Calculated properties

Crystal & Case & Functional & Remark & Result \\
\hline
a-SiO2 (4.1 OH/nm²) & band of the Hf-O stretch of OH bonded to Hf (one mode per cell) at the reacting site after the step (O)2HfCl2* + H2O → (O)2HfCl(OH)* + HCl (earlier: HfCl4 binds at O-H and loses Cl as HCl, then the grafted group loses Cl as HCl to another O-H), 1.5 nm² surface cell & DFT-PBEsol & not checked against measurements; one small patch, and a learned potential made the glass; the product may have lower forms; less sure, as it couples to atoms that were held; rough, from few k-points & total in-plane IR intensity per cell (both components added) 62 km/mol \\
otherwise H-terminated Si(001)-2×1 & band of the O-H stretch of OH bonded to Si (one mode per cell) at the reacting site after the step H2O(g) → OH* + H* (at the two atoms of one dimer (bare Si and bare Ge)), 2.4 nm² surface cell & DFT-PBEsol & not checked against measurements; the product may have lower forms & IR intensity per cell with the field normal to the surface 6.8 km/mol \\